Task: estimate the HSE06+SOC result for holes in rock-salt zinc(II) oxide (Fm-3m).
Answer: thermoelectric power at 300 K and a carrier density of 1e+18 cm⁻³ 795 μV K⁻¹, thermoelectric power at 300 K and a carrier density of 1e+19 cm⁻³ 597 μV K⁻¹, thermoelectric power at 300 K and a carrier density of 1e+20 cm⁻³ 400 μV K⁻¹ and thermoelectric power at 300 K and a carrier density of 1e+21 cm⁻³ 208 μV K⁻¹